DFT results

When Mg$_3$RhPt$_2$ [P4/mmm] is calculated with r2SCAN meta-GGA, the calculated electronic band gap E$_g$ with SOC included is 0.00 eV.

We ran HSE06 hybrid DFT on Ca$_{10}$Bi$_4$O$_3$ [I4/mmm] and found that its calculated electronic band gap E$_g$ with SOC included is 0.00 eV.

When PbSn$_4$S$_8$ [R$\bar{3}$m] is calculated with HSE06 hybrid DFT, the calculated electronic band gap E$_g$ with SOC included is 0.00 eV.

We ran r2SCAN meta-GGA on CaY$_2$Pt$_9$ [R$\bar{3}$m] and found that its calculated electronic band gap E$_g$ with SOC included is 0.00 eV.